PBEsol predicts that MgGa2O4 (space group R3m) (remark: doubtful: it includes the strain energy of another functional's geometry) has a relative energy E_rel (reference: Imma structure) of 21.25 meV per atom.